SiH3SiHSiH3 adsorbed on Ni/Si-terminated NiSi(111) was studied in rev-vdW-DF2, where its shortest Si_ads–Si_surf distance equals 2.35 Å, its longest Si–H bond in the adsorbed species equals 1.50 Å and its Si–Si bond length in the adsorbate equals 2.35 Å. gaseous [CuH]2 (name: copper monohydride dimer) was studied in PBE0-D3(BJ)//ωB97X-D3(BJ) (remark: not checked against measurements), where its adiabatic ionization energy (rearranged cation) equals 7.74 eV, its electron affinity at the fixed neutral geometry equals 1.38 eV, its electron affinity E(optimized neutral) − E(optimized anion) equals 1.44 eV and its negative-ion vertical detachment energy equals 1.52 eV. Within rev-vdW-DF2//r2SCAN+rVV10, the reaction N-H* + Ru(EtCp)2 → N-Ru(EtCp)* + EtCpH (Ru(EtCp)2 = bis(ethylcyclopentadienyl)ruthenium) at a full inhibitor layer of benzoic acid (bound by PhCOOH + NH2* → C7H5O2* + NH3; 4.3 per nm²), less one molecule per cell, on amorphous Si3N4 with 4.3 NH2 and 4.3 NH per nm² (1.16 nm² cell) (remark: not checked against measurements; from a constrained structure, not a true saddle; its edge-sharing tetrahedra may be unusually reactive; one patch of a glass that a learned potential made; the slab has a lower form) is found to have a transition-state energy referenced to the reactants at infinite separation of 4.81 eV, an activation energy from the adsorbed state of 5.52 eV and a shift of the transition-state energy by the inhibitor, inhibited less uninhibited surface, each at its best site of 3.19 eV. Within scalar-relativistic Hartree-Fock, the Rh + Cs system (two neutral atoms in free space) (lowest electronic state found, relative to the separate atoms) (remark: not checked against measurements) is found to have an interatomic potential at 0.8 Å of 693.4 eV, an interatomic potential at 0.9 Å of 444.7 eV, an interatomic potential at 1 Å of 284.5 eV, an interatomic potential at 1.1 Å of 180.6 eV, an interatomic potential at 1.2 Å of 115.0 eV and an interatomic potential at 1.3 Å of 73.74 eV. the third transition state in the aqueous cleavage of the Si-N bond of Si(CH3)(NH2)2-NHSiH3 (a cluster model of SiCN) by water (helped by H3PO4) (3 further explicit waters, etchant at 1 mol/L, associative path; at this point: H transfer) was studied in B3LYP-D4/C-PCM, where its Si–N distance to the leaving group equals 1.825 Å and its magnitude of the imaginary wavenumber equals 820 cm^-1. Within r2SCAN+rVV10//rev-vdW-DF2, Hacac adsorbed on Cu(111) (Hacac: acetylacetone (enol)) (remark: the same calculation in rev-vdW-DF2 missed its lab check on binding energies) is found to have a harmonic free energy of adsorption at 10 Pa and 200 °C of 0.41 eV, a harmonic free energy of adsorption at 10 Pa and 300 °C of 0.66 eV and a harmonic free energy of adsorption at 10 Pa and 400 °C of 0.90 eV. the F + Ta system (two neutral atoms in free space) (lowest electronic state found, spin-unrestricted) was studied in scalar-relativistic LDA (remark: unlike r2SCAN's), where its difference between the numbers of majority- and minority-spin electrons at 0.9 Å equals 2, its difference between the numbers of majority- and minority-spin electrons at 1 Å equals 2, its difference between the numbers of majority- and minority-spin electrons at 1.1 Å equals 2, its difference between the numbers of majority- and minority-spin electrons at 1.2 Å equals 2, its difference between the numbers of majority- and minority-spin electrons at 1.3 Å equals 2 and its difference between the numbers of majority- and minority-spin electrons at 1.4 Å equals 2. An O atom (bonded to 3 In and 1 Ga; 2.77 Å from the defect) at an O vacancy (charge 0; the missing O was bonded to 2 Ga and 3 Zn; nearest metals Zn at 1.7 Å, Ga at 1.7 Å, Ga at 2.3 Å, Zn at 2.4 Å and Zn at 2.5 Å) in a-InGaZnO4 at a low density of 5.53 g/cm³ was studied in HSE06 on r2SCAN geometries (remark: such values missed their lab check; a learned potential made the glass), where its ¹⁷O C_Q equals -2.62 MHz. Within transition-state theory on HSE06-D3(BJ)//r2SCAN+rVV10 with a ωB97M-V cluster correction, the etch step (*O)2TiF2 + H2O(g) → (*O)TiF2(OH) + *OH (H2O breaking the Ti-O back bond; once the site has reacted with 1 HF; Ti in place of the reacting Si atom; the site also has a dative bond to *OH) on hydroxylated (101) face of α-cristobalite (SiO2) bearing 4.9 Q³ silanols per nm² (1.63 nm² cell) (remark: r2SCAN+rVV10 missed its lab check on barriers) is found to have a common logarithm of the rate in s⁻¹ per empty site for crossing the barrier from the gas at 1 Torr and 25 °C of -3.9, a common logarithm of the rate in s⁻¹ per empty site for crossing the barrier from the gas at 1 Torr and 250 °C of -1.5, a common logarithm of the rate in s⁻¹ per empty site for crossing the barrier from the gas at 1 Torr and 600 °C of -0.1, a log₁₀ of the surface reaction rate constant k (s⁻¹) from the adsorbed state at 25 °C of -3.4, a log₁₀ of the surface reaction rate constant k (s⁻¹) from the adsorbed state at 250 °C of 3.3 and a log₁₀ of the surface reaction rate constant k (s⁻¹) from the adsorbed state at 600 °C of 6.9. Within RPBE//rev-vdW-DF2, Ta(CH3)2Cl2 adsorbed on Si-terminated TaSi2(10-12) (remark: the same calculation in rev-vdW-DF2 missed its lab check; the surface itself rearranges; some starts fell apart, so it may be short-lived) is found to have a formation energy ΔEf with respect to solid tantalum and gaseous CH4, HCl and H2 of 0.28 eV. Within r2SCAN on rescaled PBEsol geometries, a free-standing 0.39 nm thick (100) film of Pt in Fm-3m (2 atomic layers) (remark: not checked against measurements) is found to have an energy per atom relative to the bulk crystal at 0 K of 1.006 eV/atom and an energy relative to bulk, normalised to the nominal surface area (T = 0 K) of 2.07 J m⁻². Within transition-state theory on r2SCAN+rVV10, the reaction Si-C + NH3 → Si-NH2 + H-C of one molecule with one Si-C bond in hydrogenated amorphous SiCN with 21 atomic percent hydrogen (simulated as Si46N32C26H28) (at one 1.88 Å bond picked as typical, with the attacked Si bonded to 2 N and 2 C, and the leaving C to 1 H and 3 Si at angles of 109°, 114° and 116° to the bond) (remark: not checked against measurements; the glass is a bond-switching model; this glass's gap and easiest reactions may be those of defects; may be several orders of magnitude too high; no tunnelling or back reaction) is found to have a log10 of the rate constant in s⁻¹ from the pre-reaction complex at 25 °C of -16.3 and a log10 of the rate in s⁻¹, normalized per bond, at the equilibrium gas loading for 1 bar and 25 °C of -16.3. Within optB88-vdW//rev-vdW-DF2, Cl transfer from adsorbed Al(N(CH3)2)2Cl to the Al-terminated Al3Ta(110) surface to leave adsorbed Al(N(CH3)2)2 (remark: the same calculation in rev-vdW-DF2 missed its lab check; the top lies below the separated reactants or products) is found to have a reaction barrier measured from the adsorbed reactant of 0.63 eV and an ETS relative to the gas-phase reactant of -2.50 eV. Within rev-vdW-DF2, SiCl3 adsorbed on W(110) (remark: this method missed its lab check; some starts fell apart, so it may be short-lived) is found to have a formation energy E_f with respect to gaseous HCl, SiH4 and H2 of -4.44 eV. Within DD-PBE0, amorphous indium gallium oxide (In:Ga = 1:1) with self-trapped holes forming a peroxide defect of charge +2 (on atoms within a few Å of an O site at the top of the valence band, originally bonded to In at 2.00 Å, In at 2.04 Å) (remark: a learned potential made the glass; not checked against measurements, and a related check on crystals missed; one site in one model; includes a lasting rearrangement of the glass) is found to have a (0/2+) charge transition level below the CBM of 1.92 eV and a (0/2+) charge transition level above the VBM of 1.53 eV. A phosphorus-on-oxygen substitution in α-Al2O3 in R-3c, No. 167 (charge -1, atom: P with 4 Al at 2.09 to 2.16 Å, part of the defect) was studied in r2SCAN ΔSCF (remark: such values missed their lab check, which had only other elements), where its P 2p core-level binding energy shift relative to substitutional P on the Al site in charge state +2 equals -11.24 eV, its initial-state component of the P 2p XPS chemical shift, referenced to phosphorus substituting for aluminum in the +2 charge state equals -11.11 eV and its final-state relaxation contribution to the P 2p BE shift (reference: P on the Al sublattice at charge +2) equals -0.13 eV. the gas-phase reaction TaMe4 → TaMe3 + Me was studied in ωB97M(2)//PBE0-D3(BJ) (remark: a ground state's spin is unsure), where its bond strength as the dissociation enthalpy at T = 298 K equals 303.0 kJ mol⁻¹. Within PBE0-D3(BJ)//ωB97X-D3(BJ), the gas-phase ion-pair formation e⁻ + TiHF → TiH⁺ + F⁻ + e⁻ (remark: not checked against measurements) is found to have a thermochemical threshold at 0 K of 9.64 eV. w-AlN with 6.25% O on the anion sublattice and 2.08% compensating vacancies on the cation sublattice ((0001) film at 0% biaxial strain, Al47N45O3 cell) was studied in GGA-PBEsol (remark: the same calculation in r2SCAN+rVV10 missed its lab check), where its kt^2 equals 7.6 %. A surface O atom (bonded to H and Hf, and to Hf of the adsorbate; donating an H bond to O; level with the adsorbate-free surface's top heavy atom) beside intact adsorbed Hf(NMe2)4 on amorphous HfO2 with 6.7 OH per nm² (coverage 0.84 per nm²) was studied in PBEsol ΔSCF on r2SCAN+rVV10 geometries (remark: its lab check passed, but had no case like this; one small patch, and a learned potential made the glass; at best metastable, as a reacted form is lower; a bond of the surface opens), where its O 1s XPS peak position on a binding-energy scale zeroed at the adsorbate-free surface's vacuum level and calibrated with one measured line equals 535.46 eV and its O 1s core-level shift with respect to the substrate line equals 0.94 eV. Within HSE, a gallium-on-tin substitution in α-SnO in P4/nmm, No. 129 (with the pure elements as reservoirs) (remark: an unsure finite-size correction; not checked against measurements) is found to have a formation energy ΔEf with the Fermi level at the center of the bandgap of 0.28 eV, a stable charge state q at midgap EF of -1 e and a defect formation energy of the -1 charge state for EF at the valence band edge of 0.45 eV. Within ωB97X-D3(BJ), the gas-phase reaction HN(CH3)2 + Si(NH2)(OSiH3)3 → NH3 + Si(OSiH3)3(N(CH3)2) (second reactant: a molecular model of an amino group on oxide; surface modeled: silicon oxynitride) is found to have a length of the reacting H–N bond in the first reactant of 1.01 Å, a Mayer bond order of the reacting H-N bond in the first reactant of 0.98, a length of the reacting Si–N bond in the second reactant of 1.70 Å, a Mayer bond order in reactant 2 of the Si–N bond involved in the reaction of 1.31 and a Hirshfeld charge of the reacting Si atom in the second reactant of 0.58 e. the decomposition of Ir(PF3)* to Ir* + PF3* over silicon-terminated IrSi(011) (indexed with b < a < c) was studied in RPBE//rev-vdW-DF2, where its reaction barrier measured from the adsorbed reactant equals 2.06 eV. HCOO on (111)-oriented iridium with a preadsorbed MeCp density of 1.9 × 10¹⁴ cm⁻² (1.61 nm² cell) was studied in rev-vdW-DF2 (remark: this method missed its lab check on clean surfaces), where its formation energy E_f with respect to gaseous H2O, CH4 and H2 equals 1.16 eV.